r²SCAN run on RhIr4 (space group Immm) finished: net spin moment = 0.00 μ_B/atom
r²SCAN run on tetragonal ZrScCN (space group P4/mmm) finished: net spin moment = 0.00 μ_B/atom
r²SCAN run on cubic Ga2Mg3SiO8 (space group P4_332) finished: net spin moment = 0.00 μ_B/atom
r2SCAN+rVV10 run on tetragonal GaNaSe2 (space group I4/mcm) finished: net spin moment = 0.00 μ_B/atom
r2SCAN+U run on Be2Mn3O8 (space group R-3m) finished: net spin moment = 0.00 μ_B/atom
GGA-PBEsol run on rhombohedral YBO3 (space group R-3c) finished: net spin moment = 0.00 μ_B/atom
r²SCAN run on cubic Ga4Mg7Ba2K2F24 (space group Fd-3m) finished: net spin moment = 0.00 μ_B/atom
r²SCAN run on hexagonal RhLi2 (space group P6_3/mmc) (remark: the magnetic order is undecided) finished: net spin moment = 0.00 μ_B/atom
r²SCAN run on triclinic Ga2PtGeS4 (space group P1) finished: net spin moment = 0.00 μ_B/atom
r²SCAN run on hexagonal NiGe (space group P-62m) finished: net spin moment = 0.00 μ_B/atom
r²SCAN run on MnCo2 (space group P-3m1) finished: net spin moment = 2.41 μ_B/atom
r²SCAN run on orthorhombic MnW2B2 (space group Immm) finished: net spin moment = 0.41 μ_B/atom
r2SCAN+rVV10 run on trigonal MoAsTe2 (space group P-3m1) finished: net spin moment = 0.00 μ_B/atom
r²SCAN run on cubic Sn4Pt4Hf3Lu (space group P-43m) finished: net spin moment = 0.00 μ_B/atom
r²SCAN run on alpha-Al2O3 finished: net spin moment = 0.00 μ_B/atom
r2SCAN+rVV10 run on Al9Sb7Te3 (space group Imm2) finished: net spin moment = 0.00 μ_B/atom
HSEsol run on tetragonal ordered Mg0.5Cd0.5Te (space group P-4m2) finished: net spin moment = 0.00 μ_B/atom
r²SCAN run on hexagonal Co3Mn3Ge2As (space group P-62m) finished: net spin moment = 1.33 μ_B/atom
r²SCAN run on Sr3(BO3)P (space group P63/mmc) finished: net spin moment = 0.00 μ_B/atom
r2SCAN+rVV10 run on orthorhombic Pb7Sb2F20 (space group Imm2) finished: net spin moment = 0.00 μ_B/atom
r²SCAN run on orthorhombic BeLi2F4 (space group Cmcm) finished: net spin moment = 0.00 μ_B/atom
r²SCAN run on rhombohedral MgAgLuTe3 (space group R3m) finished: net spin moment = 0.00 μ_B/atom
r2SCAN+U run on Nd2CuO4 (space group Cmce) (remark: 4f moments left out) finished: net spin moment = 0.00 μ_B/atom
r2SCAN+U run on monoclinic LiNiCrP2O8 (space group Cm) finished: net spin moment = 0.00 μ_B/atom